Computed values

Q: What does PBE0 give for In7LiSi4F24 in P-43m, no. 215?
A: The formation enthalpy is -2.7 eV per atom.

Q: What does r2SCAN+rVV10 give for Hf4PdAg in P4/mmm?
A: The formation enthalpy is -0.3 eV per atom.

Task: estimate the r2SCAN+U+rVV10 result for NiMgLa2O6 in R-3, no. 148.
Answer: formation enthalpy -2.8 eV per atom

Q: What does r²SCAN give for Bi2PtCa3 in Pnma, no. 62?
A: The formation enthalpy is -1.0 eV per atom.